Sn2AsS (space group R-3m, rhombohedral) by PET-OMat-S (machine-learned potential) (remark: without LO-TO splitting) → highest Γ-point phonon frequency 158 cm^-1
Hg2GeTe4 (space group I-4), +2.25% shear strain between [001] and [100] by MACE-MPA-0+D3(BJ) (machine-learned potential) (remark: without LO-TO splitting) → highest Γ-point phonon frequency 199 cm^-1
MgIr2Sn2 (space group P-3m1, trigonal), -0.75% biaxial strain parallel to (11-20) by r2SCAN (remark: without LO-TO splitting) → highest Γ-point phonon frequency 306 cm^-1
ordered Ga0.2Al0.8N (space group I-4, tetragonal), at 10 GPa by PBEsol (remark: without LO-TO splitting) → highest Γ-point phonon frequency 767 cm^-1
RhPtAl2 (space group Cmmm, orthorhombic) by SevenNet-0 (machine-learned potential) (remark: doubtful: it relaxed to a cell whose proportions differ from the given one's by over 8%; without LO-TO splitting) → highest Γ-point phonon frequency 257 cm^-1
Cs2Cu2Cl2IBr (space group Amm2), +1.5% uniaxial strain along [001] by PET-MAD-S 1.6 (machine-learned potential) (remark: without LO-TO splitting) → highest Γ-point phonon frequency 243 cm^-1
Mg2SiGeSe6 (space group R3) by r2SCAN (remark: without LO-TO splitting) → highest Γ-point phonon frequency 336 cm^-1
ordered CuIn0.5Al0.5Se2 (space group I-4, tetragonal) by r2SCAN (remark: without LO-TO splitting) → highest Γ-point phonon frequency 343 cm^-1